DFT results

We ran HSE on Br2Li4O in I4/mmm (under uniaxial strain of +1.5% in the [110] direction) (remark: without LO-TO splitting) and found that its highest zone-center phonon is 539 cm⁻¹.